{"formula": "the 180° domain wall on (10-10) in wurtzite Ga0.667In0.333N", "case": "the zigzag inversion boundary IDB*, one random arrangement of 216 sites", "xc": "r2SCAN+rVV10", "mean Ga bond length inside a domain [angstrom]": 1.962, "mean In bond length inside a domain [angstrom]": 2.129, "Ga mean bond length (domain wall) [angstrom]": 1.957, "In mean bond length (domain wall) [angstrom]": 2.125}
{"formula": "bond-cleaving attack of HF, accompanied by AcOH, on the Si–N bond of the Si3N4 cluster model Si(NH2)2F-NHSiH3 in water", "case": "with 3 extra water molecules treated explicitly, 1 mol L⁻¹ preassembled etchant, via an associative pathway", "xc": "ωB97M-V/C-PCM//B3LYP-D4", "remark": "this method missed its lab check; the change with temperature is unreliable; probably overstates the barrier, as another protonated group would leave first; ωB97M-V's Si-N barriers are far below those from measured etch rates", "log10 of the Eyring rate constant per bond (s⁻¹) at 80 °C and 1 M preassociated etchant": 6.0}
{"formula": "indium gallium oxide (amorphous, 1 In per 1 Ga)", "case": "O atom (bonded to 3 In and 1 Ga; 3.60 Å from the defect) at interstitial H (charge +1; as a hydroxyl; nearest metals In at 2.7 Å, In at 2.7 Å, Ga at 2.8 Å, In at 2.8 Å and In at 2.9 Å)", "xc": "r²SCAN", "remark": "not checked against measurements; a learned potential made the glass; includes a lasting rearrangement of the glass; without the cell's charged background, about 0.2 eV higher per unit of positive charge; with the core hole its sign may differ", "initial-state O 1s core-level shift (CLS) from the mean O binding energy in the defect-free film [eV]": 0.55, "initial-state ΔBE(O 1s) vs. the same atom without the defect [eV]": 0.44}
{"formula": "indium zinc oxide (amorphous, 1 In per 3 Zn)", "case": "O atom (bonded to 4 Zn; 3.55 Å from the defect) at an O vacancy (charge +2; the missing O was bonded to 2 In and 2 Zn; nearest metals In at 2.2 Å, Zn at 2.5 Å, Zn at 2.5 Å, In at 2.7 Å and In at 3.2 Å)", "xc": "r²SCAN", "remark": "not checked against measurements; a learned potential made the glass; without the cell's charged background, about 0.2 eV higher per unit of positive charge; with the core hole its sign may differ", "initial-state O 1s core-level shift (CLS) from the mean O binding energy in the defect-free film [eV]": -0.09, "initial-state ΔBE(O 1s) vs. the same atom without the defect [eV]": -0.02}
{"formula": "(101)-oriented α-cristobalite SiO2 with a single-silanol surface concentration of 4.9 × 10¹⁴ cm⁻²", "case": "O atom (in Cl3H2HfO3Zr; bonded to Zr and Hf) of the adsorbed product of the step Hf-O-H* + ZrCl4 → Hf-O-ZrCl3* + HCl (earlier: HfCl4 binds at O-H and loses Cl as HCl, then H2O replaces the grafted group's Cl with OH, releasing HCl (three times)), coverage 0.61 × 10¹⁴ cm⁻²", "xc": "r2SCAN+rVV10", "remark": "the product may have lower forms", "oxygen–zirconium bond length [angstrom]": 1.95, "oxygen–hafnium bond length [angstrom]": 1.97, "perpendicular height above the outermost heavy atom of the adsorbate-free substrate [angstrom]": 1.7}
{"formula": "4H-CSi", "case": "Co_i defect", "xc": "r2SCAN with HSE06 band edges", "remark": "a lower state may be missing; a charge may not be stable; such peaks were too low in GaN", "PL peak position for radiative hole capture by the 0 charge state [eV]": 1.08}
{"formula": "CH3CH2OH adsorbed on the Ru(0001) surface with 1.9 preadsorbed Cp ligands per nm²", "case": "slab area 1.59 × 10⁻¹⁴ cm² per cell", "xc": "rev-vdW-DF2", "remark": "this method missed its lab check on clean surfaces", "adsorption energy, with more negative values meaning stronger binding [eV]": -0.68}
{"formula": "reaction of HCl with In(OH)2(H2O)–PH2 (model compound for InP) that cleaves the In–P linkage in aqueous solution", "case": "extra explicit H2O: 3, etchant: 1 mol/L, preassociated, pathway: metal binds incoming ligand first", "xc": "ωB97M-V/SMD//B3LYP-D4", "remark": "this method missed its lab check; includes the metal's uptake of water; the metal may hold too few waters", "electronic energy of the pre-reaction complex with respect to the separated reactants [kJ mol⁻¹]": -120.7, "ΔE_elec of TS1 (In-Cl formation) vs. separated reactants [kJ mol⁻¹]": -109.4, "electronic energy of INT1 (scissile bond intact, new group other than water bound to the metal) relative to the isolated reactants [kJ mol⁻¹]": -136.7, "electronic energy of the hydrogen-transfer transition state (TS2) referenced to the infinitely separated reactants [kJ mol⁻¹]": -36.8, "Eel(INT2) − Eel(separated reactants) with the bond intact and a new non-H2O ligand on the metal [kJ mol⁻¹]": -100.9, "electronic energy of TS3 (In-P bond cleavage) relative to the separated reactants [kJ mol⁻¹]": -93.9}
{"formula": "reaction BCl2(NH3)(g) + e⁻ → BCl(NH3)(g) + Cl⁻(g)", "xc": "CCSD(T)//ωB97X-D3(BJ)", "remark": "not checked against measurements", "0 K thermochemical threshold energy [eV]": 0.68}
{"formula": "Si0.75Ge0.25 (001) 2x1, clean, fully strained to Si, in-plane strain −1.0%", "case": "reaction C (adatom) + Si (top layer) → C (top layer) + Si (adatom) (an adatom's exchange into the top layer), slab model with a 2.36 nm² lateral cell", "xc": "transition-state theory on HSE06-D3(BJ)//r2SCAN+rVV10", "remark": "not checked against measurements; one random arrangement of the alloy", "log10 k (k in s⁻¹) at 400 °C": 5.9, "log10 k (k in s⁻¹) at 600 °C": 7.6, "log10 k (k in s⁻¹) at 800 °C": 8.6, "log10 k (k in s⁻¹) at 1000 °C": 9.3}
{"formula": "unsupported (111) nanosheet comprising 5 cationic layers of m-Hf0.5Zr0.5O2 (P21/c)", "case": "alternating Hf and Zr planes, 5 H2O adsorbed per 49 Å² cell on each surface", "xc": "one-shot HSE06 on r2SCAN+rVV10 orbitals and geometries", "remark": "the same calculation in r2SCAN+rVV10 missed its lab check", "E_surf (mean of both faces, relative to the crystal and free H2O at 0 K) [J/m²]": -0.29, "E_ads per H2O on the clean slab (negative if exothermic) [eV]": -0.966}
{"formula": "fragmentation of gaseous PO2H⁺ to P(O)H⁺ and a neutral O atom", "xc": "ωB97M-V//ωB97X-D3(BJ)", "remark": "not checked against measurements", "ΔE of dissociation at 0 K [eV]": 3.71}
{"formula": "amorphous Al2O3/amorphous SiO2 heterostructure", "case": "O atom (bonded to 1 Si at 1.72 Å and 2 Al at 1.83 to 1.85 Å; 4.2 Å from the defect's centre; 1.3 Å into the amorphous Al2O3 from the interface) at an O vacancy with added F (charge -1; 1.1 Å into the amorphous Al2O3 from the interface) in a stack", "xc": "HSE", "remark": "one small model of the interface; atoms move off their sites", "ground-state intrinsic atomic orbital (IAO) charge on the oxygen atom [e]": -0.88}
{"formula": "amorphous Si3N4 with 4.3 NH2 and 4.3 NH per 100 Å² of surface", "case": "RuO4 adsorbed on a full inhibitor layer of acetylacetone (enol) (bound by Hacac + NH2* → C5H7O2* + NH3; 3.4 per nm²), supercell area 1.16 nm², p_gas = 10 Pa", "xc": "transition-state theory on optB88-vdW//r2SCAN+rVV10", "remark": "not checked against measurements; one patch of a glass that a learned potential made; the slab has a lower form; with estimated vibrations", "log10 θeq of the intact molecule at 250 °C, neglecting reactions": -6.9}
{"formula": "2H-Se2W", "case": "Li_W defect, optimal growth conditions for doping, Li at -2.13 eV and W at -1.83 eV on a chemical-potential scale where the pure elements are 0", "xc": "r2SCAN+rVV10 with HSE06 band edges", "remark": "a lower state may be missing; not checked against measurements", "defect formation energy of the 0 charge state for EF at the valence band edge [eV]": 3.31, "defect formation energy of the -1 charge state for EF at the valence band edge [eV]": 3.82, "ΔHf (EF = E_VBM + Eg/2) [eV]": 3.07}
{"formula": "amorphous In-Ga-Zn oxide (In:Ga:Zn = 2:3:1)", "case": "In atom (neighbours O at 2.06, 2.08, 2.18, 2.20 and 2.37 Å; nearest metal Zn at 3.25 Å; 4.43 Å from the defect) at an O vacancy (charge +1; the missing O was bonded to 2 In and 2 Ga; nearest metals Ga at 1.8 Å, Ga at 2.1 Å, In at 2.2 Å, In at 2.5 Å and Zn at 3.3 Å)", "xc": "LAK on r2SCAN geometries", "remark": "not checked against measurements; a learned potential made the glass; the isotropic part lacks core polarization; this form is never the stable one in HSE06", "isotropic hyperfine parameter a for In-115 [MHz]": 104, "¹¹⁵In hyperfine interaction along the principal axis of weakest coupling [MHz]": 99.0, "¹¹⁵In HFCC (intermediate-magnitude principal component) [MHz]": 100, "principal value of A(¹¹⁵In) with the largest magnitude [MHz]": 112}
{"formula": "aqueous cleavage of the Si-O bond of SiF3-OSO2OH (a cluster model of SiO2 in sulfuric acid) by water", "case": "associative reaction in pure water with 3 more waters included explicitly", "xc": "LC-ωPBE-D3(BJ)/SMD//B3LYP-D4", "remark": "this method missed its lab check", "ΔG(separated reactants → reactant complex) at 25 °C [kJ mol⁻¹]": -55.1, "relative Gibbs energy of TS1 (Si-O formation, 25 °C, separated reactants taken as zero) [kJ mol⁻¹]": -43.4, "ΔG of the first intermediate (adduct) vs. separated reactants at 25 °C [kJ mol⁻¹]": -62.1, "relative Gibbs energy of TS2 (hydrogen transfer, 25 °C, separated reactants as zero) [kJ mol⁻¹]": -49.8, "free energy of intermediate 2 (an adduct) with respect to the isolated reactants at 25 °C [kJ mol⁻¹]": -76.7, "Gibbs energy ΔG of the Si–O bond-breaking transition state TS3 at 25 °C referenced to infinitely separated reactants [kJ mol⁻¹]": -57.3}
{"formula": "AlCl3 + SiH2Cl2 → Al(SiHCl2)Cl2 + HCl (silylation, gas phase)", "xc": "ωB97M-V//ωB97X-D3(BJ)", "ratio of the Eckart tunneling-corrected to the uncorrected rate constant for the highest TS at 100 °C": 1.6, "ratio of the Eckart tunneling-corrected to the uncorrected rate constant for the highest TS at 200 °C": 1.3, "ratio of the Eckart tunneling-corrected to the uncorrected rate constant for the highest TS at 300 °C": 1.2, "ratio of the Eckart tunneling-corrected to the uncorrected rate constant for the highest TS at 400 °C": 1.1}
{"formula": "solid C3H6Cl6Ge3 (SMILES [Cl][Ge]1([Cl])[CH2][Ge]([Cl])([Cl])[CH2][Ge]([Cl])([Cl])[CH2]1)", "case": "hypothetical molecular crystal, P-1, primitive cell containing 2 f.u., structure prototype: the Si analog", "xc": "rev-vdW-DF2", "remark": "this method missed its lab check on differences between like compounds; probably too high, as the crystal has no thermal expansion or disorder", "Δ_subS at 298 K and 1 bar [J/(mol K)]": 217}
{"formula": "free pair of neutral lithium and silicon atoms", "case": "lowest-energy state found, classical scattering from the repulsive branch, as a function of c.m. collision energy", "xc": "scalar-relativistic PBE0", "remark": "not checked against measurements", "transport cross section at 100 eV [Å²]": 1.36, "transport cross section at 300 eV [Å²]": 0.649, "transport cross section at 1000 eV [Å²]": 0.219, "transport cross section at 3000 eV [Å²]": 0.0659}
{"formula": "a-InGaZnO (In:Ga:Zn = 1:2:1)", "case": "O atom (bonded to 1 Ga and 3 Zn; 2.70 Å from the defect) at interstitial H (charge -1; as a hydroxyl; nearest metals Zn at 2.3 Å, Zn at 2.4 Å, Ga at 2.5 Å, In at 2.7 Å and In at 3.0 Å)", "xc": "r²SCAN", "remark": "not checked against measurements; a learned potential made the glass; metals trap two of the electrons, and in HSE06 such forms are almost never as stable as charge +1; without the cell's charged background, about 0.2 eV higher per unit of positive charge; with the core hole its sign may differ", "initial-state O 1s core-level shift (CLS) from the mean O binding energy in the defect-free film [eV]": 0.37, "initial-state ΔBE(O 1s) vs. the same atom without the defect [eV]": -0.09}
{"formula": "gas-phase dissociative electron attachment e⁻ + S(OH)(OEt) → S(OH)⁻ + OEt", "xc": "CCSD(T)//ωB97X-D3(BJ)", "remark": "not checked against measurements; a structure keeps a stray imaginary mode", "0 K thermochemical threshold energy [eV]": 1.17}
{"formula": "conversion of aqueous [Sn(H2O)5]²⁺ to [Sn(NO3)(H2O)3]⁺ with uptake of one NO3⁻ and loss of 2 H2O", "case": "ligand, in any protonation state: nitrate", "xc": "r2SCAN-D4/SMD//B3LYP-D4 with no outer waters", "remark": "the same calculation in ωB97M-V/SMD missed its lab check; the method's mean absolute error on like measurements is 8.8 log units", "log10 K_assoc at T = 25 °C": 3.9}
{"formula": "gaseous Li(allyl)⁺", "case": "doublet, cation of: (allyl)lithium", "xc": "ωB97X-D3(BJ)", "ZPE [eV]": 1.868}
{"formula": "gas-phase reaction Ru(PhEt)(chd) → Ru(chd) + PhEt", "case": "PhEt: ethylbenzene, chd: 1,3-cyclohexadiene", "xc": "r2SCAN-D4//PBE0-D3(BJ)", "remark": "not checked against measurements", "enthalpy of reaction at 298 K [kJ mol⁻¹]": 311.9}
{"formula": "tetragonal (P42/nmc) phase of Hf0.5Zr0.5O2 doped with Y on 6.25% of cation sites, with 1.56% of the O sites vacant for charge compensation", "case": "+3% biaxial strain relative to the polar phase's (001) plane, lowest-energy orientation for this phase, one Hf15Zr15Y2O63 SQS cell", "xc": "r²SCAN", "remark": "not checked against measurements; the tetragonal cell is distorted, and is tetragonal only on average", "tr(ε∞)/3": 4.59}
{"formula": "reaction Ir(C2H4)2(Cp)* → Ir(cyclo[CCHCHCHCH])(C2H4)2* + H* on Ir(111)", "xc": "harmonic transition-state theory on rev-vdW-DF2", "remark": "this method missed its lab check on barriers; the barrier may be too low, as DFT didn't follow the whole path; no saddle, as the path falls straight to the products", "log10 of the forward rate constant in s⁻¹ at 200 °C": 12.7, "log10 of the forward rate constant in s⁻¹ at 300 °C": 12.8, "log10 of the forward rate constant in s⁻¹ at 400 °C": 12.9, "log10 of the reverse rate constant in s⁻¹ at 300 °C, per site at unit coverages": -11.2, "log10 of the reaction probability per gas-surface collision at 300 °C": 0.0}
{"formula": "adsorbed Nb(CH3)2 + adsorbed H → adsorbed Nb(CH3) + adsorbed CH4 on Si-terminated NbSi2(10-12)", "xc": "optB88-vdW//rev-vdW-DF2", "remark": "this method puts whole depositions too far uphill; a bond is so stretched that an adsorbate may be little more than its pieces", "reaction energy for separately adsorbed reactants and products [eV]": -0.10}
{"formula": "amorphous phase of HfSiO4", "case": "reaction Si-O + H2 → Si-H + H-O of one molecule with one Si-O bond, a single typical 1.62 Å bond between the attacked Si (bound to 4 O) and the leaving O (bound to 2 Si, bond angle 133°)", "xc": "r2SCAN+rVV10", "remark": "a learned potential made the glass; other bonds change too", "ΔZPE of reaction (vs. free molecule + bare glass) [eV]": 0.25}
{"formula": "dissociation of SiH4* into SiH3* and H* on the Si-terminated C54 TiSi2(111) surface precovered with 10.3 Cl atoms/nm²", "case": "slab area 1.36 × 10⁻¹⁴ cm² per cell", "xc": "harmonic transition-state theory on r2SCAN+rVV10//rev-vdW-DF2", "remark": "the same calculation in rev-vdW-DF2 missed its lab check on clean surfaces' barriers; the surface itself rearranges; the layer rearranges into a lower form than its reference; an adsorbed state may be short-lived; the layer has a lower arrangement that the search missed; counts from the reactant's rearranged layer; the top may be too high, as its layer is in a higher form than the reactant's; may include a further rebuilding of the surface", "log10 of the reverse rate constant in s⁻¹ at 300 °C, per site at unit coverages": 5.5}
{"formula": "a-InGaZnO (In:Ga:Zn = 3:1:1)", "case": "O atom (bonded to 3 In; 3.16 Å from the defect) at an O vacancy holding one H (charge +1; as H on metal; the missing O was bonded to 2 In and 1 Ga; nearest metals Ga at 1.6 Å, In at 2.2 Å, In at 2.6 Å, In at 3.2 Å and In at 3.6 Å)", "xc": "HSE06 on r2SCAN geometries", "remark": "such values missed their lab check; a learned potential made the glass", "¹⁷O quadrupole coupling C_Q (eQV_zz/h) [MHz]": 4.18}
{"formula": "InGaZnO4 (amorphous)", "case": "In atom (bonded to 4 O; to 5 O without the defect; 2.06 Å from the defect) at an O vacancy (charge 0; the missing O was bonded to 3 In; nearest metals In at 1.7 Å, In at 1.8 Å, In at 2.1 Å, Zn at 3.1 Å and In at 3.2 Å)", "xc": "r²SCAN", "remark": "not checked against measurements; a learned potential made the glass; with the core hole its sign may differ", "initial-state In 1s core-level shift (CLS) from the mean In binding energy in the defect-free film [eV]": 0.21, "initial-state ΔBE(In 1s) vs. the same atom without the defect [eV]": 0.74}